Simulation summary

crystal, space group, system, theory, remark, result, observed
Mn2P, P-62m, magnetic ordering: ferromagnetic, DFT (PBEsol), "doubtful: the average over energy may be far from the value at the Fermi level itself, and can even change the other way", N(E) within ~0.2 eV of EF 0.900 states/eV per atom, -
WTe2, -, "two-dimensional crystal, uniaxially strained in-plane by +0.8%, normal to a shortest lattice vector", DFT (PBE), -, lowest q = 0 optical phonon frequency ν_opt (minus sign if imaginary) 117.6 cm⁻¹, -
LuZr, Cm, -1.6% axial strain in the [010] direction, DFT (PBEsol), -, N(E) within ~0.2 eV of EF 1.220 states/eV per atom; strain energy per atom 2.371 meV/atom; applied uniaxial stress (σ > 0 for tension) -1.844 GPa, -
spinel CdAl2O4, -, -, DFT (PBEsol), -, length of lattice vector a 8.394 Å; crystal density 5.175 g/cc; mean nearest-neighbour distance 1.968 Å; shortest O–X distance (X in the first shell) 1.944 Å; maximum distance from O to its first-shell neighbors 2.111 Å, -
CoNi3Cu2Sn2, Pm, +0.8% biaxial strain in the (010) plane, MACE-MPA-0 (machine-learned potential), -, strain energy per atom 1.238 meV/atom; mean biaxial stress (tension positive) 1.820 GPa, -
Zr2Ti4NbN7, R-3m, under 6 GPa pressure, DFT-LDA, -, volume per atom 10 Å³/atom, -
MnSO4, Cmcm, +0.75% biaxial strain in the (100) plane, DFT (PBE), -, maximum distance from S to its first-shell neighbors 1.512 Å; ε⊥ (normal to the (100) plane) -0.450 %, -
KNaLi2Se2, P4mm, -, DFT (PBE), -, lowest q = 0 optical phonon frequency ν_opt (minus sign if imaginary) 75.86 cm⁻¹; direction-averaged optical dielectric constant 4.314; direction-averaged n(0) 2.077; Δn (ne − no) -0.031, -
Sr2HfZrO6, Pmma, -, SevenNet-l3i5 (machine-learned potential), -, frequency of the highest optical mode at Γ in the computed cell 782.8 cm⁻¹; energy per atom referenced to the C2/m atomic arrangement 1.028 meV/atom, -
HfV2TiSi8, Cm, under biaxial strain of +1% in the (001) plane, MACE-MPA-0 (machine-learned potential), -, volume per atom 14 Å³/atom, -
α-B, R-3m, "+3% strain along the [1-100] axis, no transverse cell relaxation", PBE0@PBE, -, calculated lowest direct bandgap 3.261 eV, "B (amorphous): smallest direct gap 1.38 eV (film, from spectral dependence of imaginary permittivity, optical constants)"
SiC, P-6m2, -, r2SCAN meta-GGA, -, N(E) within ~0.2 eV of EF 0.270 states/eV per atom; avg. Fermi velocity vF 11.25 10⁵ m/s, -
Ba2RuSnO6, Fm-3m, -, SevenNet-0 (machine-learned potential), -, lowest q = 0 optical phonon frequency ν_opt (minus sign if imaginary) 36.06 cm⁻¹, -
Sn2Ge3Se5, C2/m, under biaxial strain of -1% in the (001) plane, DFT (PBEsol), -, volume per atom 23 Å³/atom, -
KZn2Al2, I4/mmm, -, PBE+D3(BJ), -, E_form 0.2 eV per atom, -
VWSe4, P-6m2, -, PBE+D3(BJ), -, magnetic moment 0.1 μB per atom, -